Calculated properties

* Cd7 Se5 Te3 Zn1 in P3m1, neutral cadmium vacancy (site 5 of 7), 48-atom supercell: r2SCAN (remark: doubtful: the moment doesn't fit the electron count, so bands are partly filled on this k-mesh) net spin magnetisation per cell 0.667 μ_B, largest local magnetic moment (spin contribution) 0.092 μ_B
* ordered inverse spinel Zn2TiO4, substitutional phosphorus impurity at the oxygen site (next to 1 Ti and 3 Zn), substituted fraction x = 1/16: PBEsol (remark: doubtful) net spin magnetisation per cell 0.500 μ_B, largest local magnetic moment (spin contribution) 0.162 μ_B